Crystal	Symmetry	Functional	Imaginary part of the interband dielectric function averaged over 800–2500 nm	⟨σ_abs⟩/V over the 700–1350 nm band for a small sphere in H₂O [μm² per μm³]	⟨σ_abs⟩/V over the 400–700 nm band for a small sphere in H₂O [μm² per μm³]
tetragonal Zr2N	P42/mnm	DFT-r2SCAN	23.1	7.7	16.4
Sc6S5	C2/m	DFT-r2SCAN	45.4	4.6	44.8
Nd3NiTe	P21/m	DFT-r2SCAN	32.8	6.4	22.3
orthorhombic praseodymium monosilicide	Pnma	DFT-r2SCAN	18.0	5.6	12.8